Within HSE06 on r2SCAN geometries, a Ga atom (neighbours O at 1.89, 1.99, 2.01 and 2.02 Å; nearest metal Ga at 3.10 Å; 2.43 Å from the defect) with the most spin in its sphere at an O vacancy holding two H (charge +1; as one H on metal and a hydroxyl; the missing O was bonded to 3 Ga; nearest metals Ga at 1.9 Å, Ga at 1.9 Å, Ga at 2.5 Å, Ga at 3.3 Å and Ga at 3.5 Å) in amorphous Ga$_{2}$O$_{3}$ (a-Ga$_{2}$O$_{3}$) (remark: not checked against measurements; a learned potential made the glass; this method's Ga and In couplings were 30 to 70% too small in two measured radicals; the isotropic part lacks core polarization; this form is never the stable one in HSE06) is found to have an isotropic ⁶⁹Ga hyperfine coupling of 3988 MHz, a principal ⁶⁹Ga hyperfine value (smallest in size) of 3927 MHz, a principal ⁶⁹Ga hyperfine value (middle in size) of 3930 MHz and a principal ⁶⁹Ga hyperfine value (largest in size) of 4107 MHz.
A Ga atom (neighbours O at 1.84, 1.87 and 1.87 Å; nearest metal Zn at 2.56 Å; 2.09 Å from the defect) with the most spin in its sphere at an O vacancy (charge +1; the missing O was bonded to 2 Ga and 2 Zn; nearest metals Zn at 1.8 Å, Ga at 2.1 Å, Ga at 2.4 Å, Zn at 2.6 Å and Ga at 3.1 Å) in low-density amorphous InGaZnO$_{4}$ (5.53 g/cm³) was studied in HSE06 on r2SCAN geometries (remark: not checked against measurements; a learned potential made the glass; this method's Ga and In couplings were 30 to 70% too small in two measured radicals; the isotropic part lacks core polarization; this form is never the stable one in HSE06), where its isotropic ⁶⁹Ga hyperfine coupling equals 1463 MHz, its principal ⁶⁹Ga hyperfine value (smallest in size) equals 1390 MHz, its principal ⁶⁹Ga hyperfine value (middle in size) equals 1391 MHz and its principal ⁶⁹Ga hyperfine value (largest in size) equals 1607 MHz.
Within r²SCAN, a Ga atom (neighbours O at 1.83, 1.83 and 1.89 Å; nearest metal Ga at 3.03 Å; 1.91 Å from the defect) with the most spin in its sphere at an O vacancy (charge +1; the missing O was bonded to 3 Ga; nearest metals Ga at 1.8 Å, Ga at 1.9 Å, Ga at 2.5 Å, Zn at 3.1 Å and Ga at 3.4 Å) in gallium zinc oxide (amorphous, 5 Ga per 1 Zn) (remark: not checked against measurements; a learned potential made the glass; this method's Ga and In couplings were 30 to 70% too small in two measured radicals; the isotropic part lacks core polarization; this form is never the stable one in HSE06) is found to have an isotropic ⁶⁹Ga hyperfine coupling of 1928 MHz, a principal ⁶⁹Ga hyperfine value (smallest in size) of 1859 MHz, a principal ⁶⁹Ga hyperfine value (middle in size) of 1861 MHz and a principal ⁶⁹Ga hyperfine value (largest in size) of 2063 MHz.
The metal with the most spin at an O vacancy holding one H (charge 0; with one electron trapped on metals) in indium gallium oxide (amorphous, 1 In per 5 Ga) was studied in HSE06 on r2SCAN geometries (remark: not checked against measurements; a learned potential made the glass; this method's Ga and In couplings were 30 to 70% too small in two measured radicals; the isotropic part lacks core polarization; such forms are almost never the stable ones; some sites may ionize in a larger cell), where its isotropic ⁶⁹Ga hyperfine coupling (mean over 8 sites where that is Ga) equals 2733 MHz, its isotropic ⁶⁹Ga hyperfine coupling (lowest of 8 sites where that is Ga) equals 1079 MHz, its isotropic ⁶⁹Ga hyperfine coupling (highest of 8 sites where that is Ga) equals 4004 MHz and its scatter (1σ) of the isotropic ⁶⁹Ga hyperfine coupling (over 8 sites where that is Ga) equals 1149 MHz.
Within LAK on r2SCAN geometries, a Ga atom (neighbours O at 1.81, 1.82 and 1.90 Å; nearest metal Zn at 2.72 Å; 1.73 Å from the defect) with the most spin in its sphere at an O vacancy holding one H (charge 0; as H on metal; the missing O was bonded to 2 Ga and 2 Zn; nearest metals Ga at 1.6 Å, Ga at 1.7 Å, Zn at 2.1 Å, Zn at 2.4 Å and Zn at 2.9 Å) in gallium zinc oxide (amorphous, 1 Ga per 1 Zn) (remark: not checked against measurements; a learned potential made the glass; the isotropic part lacks core polarization; this form is never the stable one in HSE06) is found to have an isotropic ⁶⁹Ga hyperfine coupling of 789 MHz, a principal ⁶⁹Ga hyperfine value (smallest in size) of 745 MHz, a principal ⁶⁹Ga hyperfine value (middle in size) of 747 MHz and a principal ⁶⁹Ga hyperfine value (largest in size) of 874 MHz.